## S substituting for Si at the coincidence interface of B20 CoSi(001) with O-terminated α-quartz SiO2(0001), substituting for Si 2.3 Å from the interface plane, one solute atom per 1.54 nm², matched at 8:7 surface cells, rotated by 0°, SiO2 strained by 2.9% and 1.8%
DFT (r2SCAN) results
remark: not checked against measurements; an idealized interface, with no sites tried inside the SiO2; the partner has distorted; the host has moments that may be an artifact; the interface was relaxed in a higher electronic state
E_seg vs. substitutional solute in bulk CoSi (E_seg < 0: segregation favored): -1.31 eV